Computed values

## superlattice of alternating (111) layers of perovskite SrZrO3 and BaZrO3, 3/1 cation-layer period, stress-free, P21 symmetry
r²SCAN+rVV10 results
remark: not checked against measurements
largest displacement of O from its ideal site: 0.45 Å

## Pb-doped SrTiO3 perovskite (2 Pb replacing Sr per 8 f.u.), one quasi-random supercell, relaxed to zero stress, SG Pm
r²SCAN+rVV10 results
remark: not checked against measurements
largest displacement of O from its ideal site: 0.14 Å

## SrHfO3 (perovskite, 8 f.u.) with Er-for-Hf substitution (×2) and O vacancy (×1), lowest-energy configuration found, zero stress, space group Pm
r²SCAN+rVV10 results
remark: not checked against measurements
largest displacement of O from its ideal site: 0.68 Å

## layered perovskite Sr4Ti3O10 (Ruddlesden-Popper type) with Ba occupying 2 of the Sr sites in every 2 formula units, stress-free Cm structure, most stable atomic arrangement found
r²SCAN+rVV10 results
remark: not checked against measurements
largest displacement of O from its ideal site: 0.10 Å